Mn2Rh3Ge (space group P-3m1), (11-20) surface, 8.5 Å film by BEEF-vdW → near-Fermi-level density of states (DOS, window half-width ≈ 0.2 eV) 0.778 states/eV per atom, near-E$_F$ spin polarization 19.76 %, maximum local spin moment 3.890 Bohr magnetons
Hf$_2$ScN$_3$ (space group #164) by PET-OMat-S (machine-learned potential) → Voigt–Reuss–Hill shear modulus 155.1 GPa, Young's modulus (Voigt–Reuss–Hill average) 380.7 GPa, elastic stiffness coefficient c$_{11}$ 434.9 GPa, elastic stiffness coefficient c$_{12}$ 126.5 GPa, elastic stiffness coefficient c$_{13}$ 138.6 GPa, elastic stiffness coefficient c$_{33}$ 415.5 GPa
TlHBr$_2$, thin (100)-oriented layer, about 7 Å thick (on the ordered crystal's own axes), with Cl for the outermost Br by PBEsol → EA 3.35 eV
Pd$_4$Os$_2$Ru (space group #12) by PET-MAD-S 1.6 (machine-learned potential) → shear sound speed (polycrystalline) 2.566 km s⁻¹, Debye temperature from elastic constants 351.3 K
AuAgCs$_8$Br$_6$ (space group #71) by PBEsol → Cs$_4$AuBr$_3$–Cs$_4$AgBr$_3$ mixing energy (Cmmm endmembers as reference) 0.319 meV per atom
BiRhF6 (space group R-3), Hf substituting for Bi, 1 in 4 by r2SCAN → unit cell dimension a 5.253 Å, c-axis lattice parameter 14.83 Å, avg. dopant–NN distance (6 neighbors) 2.012 Å, change in average atomic volume 0.058 %
Zn$_6$CuZr$_2$ (10$\bar{1}$0) (space group #164), 9.3 Å film by PBEsol → electron work function 3.90 eV
IrHf$_4$As (space group #124), point defect $\mathrm{Ga_{As}}$, 1 in 4 by PBEsol → substitution energy E$_{sub}$ 0.93 eV
Ni$_3$Se$_4$O$_{10}$Cl$_2$ (space group #12) by HSE06 (remark: not the ground state) → calculated maximum bandgap in the neighbourhood of the Fermi energy 4.476 eV, calculated highest occupied to lowest unoccupied eigenvalue gap 4.476 eV, maximum local spin moment 1.748 Bohr magnetons
Ta5VN10 (space group Amm2) by rMS-RPBEl → average electron effective mass 0.54 m0
TiW$_2$HfO$_8$ (001) (space group #71), 3.4 Å film by PBEsol → near-Fermi-level density of states (DOS, window half-width ≈ 0.2 eV) 0.632 states/eV per atom
Rh4Co4Hg4Al3Ga (space group P-43m) by MACE-MPA-0 (machine-learned potential) → bulk modulus K 166 GPa